Computed values

[PBE0-D3(BJ)] gas-phase reaction Pd(PF3)3 → Pd(PF3)2 + PF3: Pd-P distance to the leaving ligand in the reactant = 2.248 Å, total Wiberg-Mayer bond order to the leaving ligand = 0.54, relaxed force constant of the bond that breaks = 145 N/m, Bader charge on the leaving ligand in the reactant = 0.05 e, electronic dissociation energy to unrelaxed fragments = 130 kJ/mol